PET-OMat-S+D3(BJ) (machine-learned potential) run on SnPtS4 (P3m1), -1.6% uniaxial strain along [11-20] finished: strain-induced change in total energy = 2.304 meV atom⁻¹, uniaxial stress (tension positive) = -2.257 GPa
PET-OMAD-S+D3(BJ) (machine-learned potential) run on 1T-HfSe₂, -1.6% (0001) biaxial strain finished: strain-induced change in total energy = 4.519 meV atom⁻¹, direction-averaged in-plane stress σip (positive for tension) = -2.044 GPa
SevenNet-0 (machine-learned potential) run on tetragonal NbRu, -1% [110] uniaxial strain finished: strain-induced change in total energy = 0.253 meV atom⁻¹, uniaxial stress (tension positive) = -0.522 GPa
PBE+D3(BJ) run on CaSn₂ZnO₄ (I4mm, no. 107), under biaxial strain of +2% in the (001) plane, other dimensions fixed (remark: doubtful) finished: strain-induced change in total energy = 5.446 meV atom⁻¹
MEAM (force field) run on rock-salt TiN (Fm-3m), +0.5% uniaxial strain along [001] finished: strain-induced change in total energy = 0.413 meV atom⁻¹, uniaxial stress (tension positive) = 2.734 GPa
PET-OMAD-S (machine-learned potential) run on LaPdGa₆ (P4/mmm, no. 123), -3.6% (110) biaxial strain finished: strain-induced change in total energy = 13.02 meV atom⁻¹, direction-averaged in-plane stress σip (positive for tension) = -2.923 GPa
PET-OMat-S (machine-learned potential) run on KMgSb (P4/nmm, no. 129), -3% (001) biaxial strain finished: strain-induced change in total energy = 9.651 meV atom⁻¹, direction-averaged in-plane stress σip (positive for tension) = -1.621 GPa
SevenNet-0 (machine-learned potential) run on CdHgZn3S5 (R3m), -2.25% biaxial strain in the (11-20) plane, other dimensions held finished: strain-induced change in total energy = 10.49 meV atom⁻¹, direction-averaged in-plane stress σip (positive for tension) = -3.441 GPa
PBE run on Ba₂PbSn₃O₉ (P4/mmm, no. 123), under +3.6% shear between [100] and [001] finished: strain-induced change in total energy = 4.858 meV atom⁻¹, τ_shear = 3.001 GPa
PBEsol run on BiSb (R3m, no. 160), [0001] axis strained by +4.5%, remaining dimensions unchanged finished: strain-induced change in total energy = 8.236 meV atom⁻¹, uniaxial stress (tension positive) = 1.596 GPa
PET-OMat-S (machine-learned potential) run on sinoite (Si₂N₂O), -2% [100] uniaxial strain finished: strain-induced change in total energy = 4.343 meV atom⁻¹, uniaxial stress (tension positive) = -5.436 GPa
rigid-ion Morse (force field) run on MgZnO2 (P-4m2), +2.4% biaxial strain in the (001) plane finished: strain-induced change in total energy = 2.395 meV atom⁻¹, direction-averaged in-plane stress σip (positive for tension) = 1.232 GPa
GFN1-xTB (tight binding) run on CuPt-ordered In₀.₅Al₀.₅P, under biaxial strain of -4.5% in the (0001) plane, other dimensions fixed finished: strain-induced change in total energy = 54.36 meV atom⁻¹, direction-averaged in-plane stress σip (positive for tension) = -9.057 GPa
PET-OMAD-S (machine-learned potential) run on WMo₂Si₆ (C222, no. 21), -3% [010] uniaxial strain finished: strain-induced change in total energy = 13.78 meV atom⁻¹, uniaxial stress (tension positive) = -11.73 GPa
SevenNet-0 (machine-learned potential) run on cubic CsTlCl3 (Fm-3m), -3% uniaxial strain along [111] finished: strain-induced change in total energy = 0.802 meV atom⁻¹, uniaxial stress (tension positive) = -0.240 GPa
PET-OMAD-S (machine-learned potential) run on HfZr₂TaO₈ (P4̄m2, no. 115), -3% (100) biaxial strain finished: strain-induced change in total energy = 21.53 meV atom⁻¹, direction-averaged in-plane stress σip (positive for tension) = -10.82 GPa
PBEsol run on Li2TaNbO6 (C2), +0.5% uniaxial strain along [001] finished: strain-induced change in total energy = -0.012 meV atom⁻¹, uniaxial stress (tension positive) = 0.484 GPa
CHGNet 0.3.0 (machine-learned potential) run on LaCuSTe (P2₁/c, no. 14), under biaxial strain of +1.5% in the (010) plane, other dimensions fixed finished: strain-induced change in total energy = 3.643 meV atom⁻¹, direction-averaged in-plane stress σip (positive for tension) = 1.530 GPa
rigid-ion Morse (force field) run on ZnSnO₃ (R3c, no. 161), +1.5% [0001] uniaxial strain finished: strain-induced change in total energy = 1.883 meV atom⁻¹, uniaxial stress (tension positive) = 3.663 GPa
PBEsol run on stannite-type Cu₂ZnSnSe₄, under biaxial strain of +4.5% in the (001) plane, other dimensions fixed finished: strain-induced change in total energy = 36.12 meV atom⁻¹, direction-averaged in-plane stress σip (positive for tension) = 4.941 GPa
PBE run on ordered AlIn₀.₅Ga₀.₅O₃ (R3, no. 146), +1% (0001) biaxial strain finished: strain-induced change in total energy = 2.622 meV atom⁻¹, direction-averaged in-plane stress σip (positive for tension) = 4.446 GPa
PBEsol run on Te4Se5 (P1), +1.5% biaxial strain in the (100) plane, other dimensions held finished: strain-induced change in total energy = 2.958 meV atom⁻¹, direction-averaged in-plane stress σip (positive for tension) = 1.160 GPa
LDA run on ordered Ge₀.₁₂₅Si₀.₈₇₅ (P4̄3m, no. 215), under biaxial strain of -3.6% in the (001) plane, other dimensions fixed finished: strain-induced change in total energy = 38.60 meV atom⁻¹, direction-averaged in-plane stress σip (positive for tension) = -9.034 GPa
PBE run on Ge₃SSeTe (Cm, no. 8), +1.6% [001] uniaxial strain finished: strain-induced change in total energy = 0.514 meV atom⁻¹, uniaxial stress (tension positive) = 0.429 GPa